crystal & symmetry & functional & result \\
\hline
Al$_{2}$Fe$_{9}$Y & P4/mbm & r2SCAN & Y 4d contribution to N(E$_{F}$) in states per eV per Y atom 0.55; Fe 3d contribution to N(E$_{F}$) in states per eV per Fe atom 0.64; Al 3p contribution to N(E$_{F}$) in states per eV per Al atom 0.25 \\
TiNbPd4 & Pmmm & r2SCAN & unscreened free-carrier plasma energy ħω_p 4.74 eV; minimum principal-axis bare plasma energy ħω_p,min 3.26 eV; position of the lowest plasmon resonance 10.27 eV; solar absorptance of an opaque sample 43 %; visible light transmittance of a 10 nm film 21 %; spectral width of the hyperbolic regime 0.00 eV \\
C12H13Br2OP & Cc & r2SCAN+rVV10 & closest C–H contact distance 1.08 Å; nearest-neighbour C–C distance 1.36 Å; closest P–O contact distance 1.48 Å; closest C–Br contact distance 2.00 Å \\
GaMg$_{3}$Ca & P2$_{1}$/m & r2SCAN & second-order elastic constant C$_{11}$ 64.3 GPa; second-order elastic constant C$_{12}$ 25.3 GPa; second-order elastic constant C$_{13}$ 21.4 GPa; second-order elastic constant C$_{22}$ 60.5 GPa; second-order elastic constant C$_{23}$ 27.5 GPa; second-order elastic constant C$_{33}$ 67.2 GPa \\